* LiBa2CuAs2 [P-6m2]: r2SCAN+rVV10 nearest-neighbour bond length d(Cu–As) 2.57 angstrom, nearest-neighbour bond length d(Li–As) 2.57 angstrom, nearest-neighbour bond length d(Ba–Cu) 3.41 angstrom
* Sc4Ni2Rh [R-3m, No. 166]: DFT (r2SCAN) nearest-neighbour bond length d(Sc–Ni) 2.68 angstrom, nearest-neighbour bond length d(Sc–Rh) 2.75 angstrom
* Sc2CrCo3 [P63/mmc]: DFT (r2SCAN) minimum Co–Co interatomic distance 2.39 angstrom, nearest-neighbour bond length d(Cr–Co) 2.54 angstrom, nearest-neighbour bond length d(Sc–Co) 2.87 angstrom
* Ca4Pd2Cu [Cm, No. 8]: DFT (r2SCAN) nearest-neighbour bond length d(Pd–Cu) 2.60 angstrom, minimum Pd–Pd interatomic distance 2.82 angstrom, nearest-neighbour bond length d(Ca–Pd) 2.91 angstrom, nearest-neighbour bond length d(Ca–Cu) 2.96 angstrom
* La4Au3Sn [Pmm2, No. 25]: DFT (r2SCAN) minimum Au–Au interatomic distance 3.06 angstrom, nearest-neighbour bond length d(Au–Sn) 3.09 angstrom, nearest-neighbour bond length d(La–Au) 3.15 angstrom
* Ag3Cd2Cl8 [C2/m]: r2SCAN+rVV10 nearest-neighbour bond length d(Ag–Cl) 2.56 angstrom, nearest-neighbour bond length d(Cd–Cl) 2.57 angstrom
* Ce3Am2O10 [C2/m, No. 12]: DFT (r2SCAN) nearest-neighbour bond length d(Am–O) 2.33 angstrom, nearest-neighbour bond length d(Ce–O) 2.35 angstrom
* V5RhPd4 [P4/mmm, No. 123]: DFT (r2SCAN) nearest-neighbour bond length d(V–Rh) 2.64 angstrom, minimum Pd–Pd interatomic distance 2.71 angstrom, minimum V–V interatomic distance 2.71 angstrom